Crystal, Space group, Case, Theory, ΔE_Cl* (RPA) [eV]
(110)-oriented TaW₇ surface, "Im-3m, cubic", sites: 1, "RPA, on RPBE's structures", -2.09
(11-1)-oriented TiNb₂C₂ surface, "C2/c, monoclinic", sites: 1, "RPA, on RPBE's structures", -2.99